Computed values

Ba₂SrSc₂O₆ (space group I4/mmm) by r²SCAN -> rms thermal displacement of O atoms parallel to c at 298 K 0.105 angstrom, O RMS displacement ⊥ c at 298 K 0.094 angstrom
Y₅Ge₂O₁₂ (space group C2/m) by r²SCAN -> O a-axis RMS displacement at 298 K 0.073 angstrom, √⟨u_b²⟩ of O at 298 K 0.072 angstrom, rms thermal displacement of O atoms parallel to c at 298 K 0.075 angstrom